First-principles data

crystal & space group & case & method & remark & result & measured \\
\hline
ZnO2 & Pa-3 & -4.5% biaxial strain in the (001) plane & DD-r2SCANH & - & calculated lowest direct bandgap 5.842 eV & - \\
MgAgCl$_{3}$ & P$\bar{3}$1m & biaxially strained by -1.2% in the (11$\bar{2}$0) plane & PBEsol & - & energy relative to the unstrained structure 0.802 meV per atom; average of the two in-plane principal stresses (tension taken as positive) -0.487 GPa & - \\
Cd$_{3}$Hg$_{2}$Te$_{5}$ & R3m & - & PET-MAD-S 1.6 (machine-learned potential) & - & mean atomic volume 35.3 Å3/atom & - \\
Mo$_{3}$Cr & Immm & - & PBEsol & - & calculated bandgap energy 0.00 eV & - \\
InBPSb & Pmm2 & - & LDA & - & N(E) within ~0.2 eV of E$_{F}$ 0.237 states/eV per atom & - \\
BaNb$_{2}$O$_{6}$ (barium metaniobate) & Pbam & - & PBEsol & - & G$_{Hill}$ 59.68 GPa; E$_{VRH}$ 154.7 GPa; Poisson's ratio ν$_{H}$ in the Hill approximation 0.296; longitudinal acoustic velocity (polycrystalline average) 6.033 km/s; isotropic aggregate V$_{S}$ 3.248 km/s & - \\
Fr$_{2}$CdTe$_{2}$ & Ibam & keeping the Fr$_{2}$ZnTe$_{2}$ lattice & HSE06 & - & calculated bandgap energy 2.48 eV & - \\
KMnF$_{2}$Cl$_{2}$ & P4/mmm & - & PET-OMat-S (machine-learned potential) & - & bulk modulus K 40 GPa & - \\
BeZn$_{4}$S$_{3}$Se$_{2}$ & R3m & - & r2SCAN+D3(BJ)-ATM & - & ε$_{∞}$ (isotropic average) 5.684; isotropically averaged refractive index n(λ → ∞) 2.384; refractive index difference n$_{e}$ − n$_{o}$ 0.015 & - \\
RbHgBiF6 & P312 & - & PBEsol & - & ε$_{∞}$ (isotropic average) 2.494; isotropically averaged refractive index n(λ → ∞) 1.579; refractive index difference n$_{e}$ − n$_{o}$ -0.189 & - \\
Ta$_{3}$AlC$_{2}$ & P6$_{3}$/mmc & [1$\bar{1}$00] axis strained uniaxially by +0.5% & r²SCAN & - & unit-cell parameter a 3.098 Å; c-axis length 19.18 Å; ρ 12.41 g/cc; mean NN distance 2.302 Å; min. C–1NN distance 2.187 Å; longest C bond length in the first coordination shell 2.216 Å & unstrained Ta3AlC2 (P63/mmc): a = 3.09, c = 19.16 Å, density = 12.2 g/cm³ (theoretical density from lattice parameters) \\
TiMnRhSn & F$\bar{4}$3m & - & r2SCAN+rVV10 & - & mean atomic volume 14.6 Å3/atom & - \\
ZrSi$_{5}$C$_{6}$ & R3 & - & GFN1-xTB (tight binding) & - & single-crystal elastic constant C33 327.5 GPa; single-crystal elastic constant C44 73.77 GPa; Poisson's ratio ν$_{H}$ in the Hill approximation 0.300; longitudinal acoustic velocity (polycrystalline average) 9.226 km/s; isotropic aggregate V$_{S}$ 4.934 km/s; Debye temperature (elastic) 716.4 K & - \\
CuAl$_{5}$ & C2/m & - & r²SCAN & - & ρ 3.635 g/cc; mean NN distance 2.740 Å; unit-cell parameter a 4.814 Å; lattice parameter b 8.371 Å; c-axis length 4.763 Å; lattice parameter β (conventional cell) 109.2 ° & - \\
BiSbIn$_{2}$O$_{6}$ & Pmn2$_{1}$ & - & r²SCAN & without LO-TO splitting & highest phonon wavenumber at q = 0 (without LO–TO splitting) 571 cm^-1 & - \\
Cu$_{3}$RhAl$_{4}$ & Cmmm & - & HSE06 & - & calculated bandgap energy 0.00 eV & - \\
MgLaZn$_{2}$In & F222 & - & rev-vdW-DF2 & - & N(E) within ~0.4 eV of E$_{F}$ 0.603 states/eV per atom & - \\
NaLiSn$_{2}$I$_{6}$ & R3 & - & r²SCAN & - & formation energy -1.01 eV/atom & - \\
BaGeAs$_{2}$O$_{8}$ & C2/m & - & SevenNet-l3i5+D3(BJ) (machine-learned potential) & - & lowest optical-branch frequency at the BZ center (negative for an imaginary mode) 61.52 cm^-1 & - \\
AgHg$_{2}$InS$_{4}$ & I$\bar{4}$2m & - & SOGGA & - & bulk modulus K 64 GPa & - \\
dhcp palladium & P6$_{3}$/mmc & [11$\bar{2}$0] axis strained uniaxially by -0.8% & HSE06 & - & N(E) within ~0.2 eV of E$_{F}$ 1.154 states/eV per atom; average Fermi velocity 3.411 10⁵ m/s; energy relative to the unstrained structure -11.04 meV per atom; uniaxial tensile stress (negative in compression) 4.359 GPa & - \\
Y2GaSb4 & P-4m2 & - & PBEsol & - & lowest optical-branch frequency at the BZ center (negative for an imaginary mode) 54.33 cm^-1; phonon contribution to the basal-plane electrical resistivity at 300 K 20.21 micro-ohm cm; c-axis resistivity due to electron-phonon scattering at 300 K 140.9 micro-ohm cm; electron-phonon interaction constant lambda 0.728; electron mean free path λ (300 K) 9.582 nm & - \\
BSiPN4 & R3 & - & PBEsol & - & single-crystal elastic constant C13 110.5 GPa; single-crystal elastic constant C33 356.6 GPa; single-crystal elastic constant C44 36.61 GPa; Poisson's ratio ν$_{H}$ in the Hill approximation 0.320; longitudinal acoustic velocity (polycrystalline average) 11.42 km/s; isotropic aggregate V$_{S}$ 5.873 km/s & - \\
HfIn$_{3}$N$_{4}$ & Pm$\bar{3}$m & biaxially strained by +1.6% in the (110) plane & r²SCAN & - & N(E) within ~0.2 eV of E$_{F}$ 0.266 states/eV per atom; energy relative to the unstrained structure 5.393 meV per atom; average of the two in-plane principal stresses (tension taken as positive) 4.261 GPa & - \\
Zr3MoW2Si3 & Amm2 & - & r2SCAN+D3(BJ) & - & mean atomic volume 16.5 Å3/atom & - \\
ZrIrPtZn & I$\bar{4}$m2 & - & r²SCAN & - & N(E) within ~0.2 eV of E$_{F}$ 0.292 states/eV per atom; average Fermi velocity 7.796 10⁵ m/s; Drude ħω_p (rms average over x, y and z) 5.509 eV; ħω_p,ab 3.426 eV; free-carrier plasma energy in the c direction 8.219 eV; ρ$_{0λ}$ averaged over transport directions 13.20 10⁻¹⁶ Ω m² & - \\
Na2CdSe2 & P3m1 & - & PBEsol & - & formation energy -0.84 eV/atom & - \\
Al$_{5}$P$_{2}$As$_{2}$Bi & R3m & -1.5% biaxial strain in (0001), no Poisson relaxation & HSEsol & - & calculated bandgap energy 0.00 eV & - \\
Ti$_{4}$Pt$_{3}$Cu & Pmmm & - & PET-OMat-S (machine-learned potential) & - & lowest optical-branch frequency at the BZ center (negative for an imaginary mode) 49.58 cm^-1 & - \\
W$_{2}$V$_{4}$C$_{5}$Si & P3m1 & - & OFR2 & doubtful: it includes the strain energy of another functional's geometry & formation energy -0.23 eV/atom & - \\
Nb$_{4}$AsP$_{3}$ & Pmm2 & biaxially strained by -4.5% in the (001) plane & PET-MAD-S 1.6 (machine-learned potential) & - & mean atomic volume 15.6 Å3/atom & - \\
Zr$_{5}$Ru$_{3}$ & P4/mmm & keeping the Ti$_{5}$Ru$_{3}$ lattice & r²SCAN & - & N(E) within ~0.2 eV of E$_{F}$ 0.541 states/eV per atom & - \\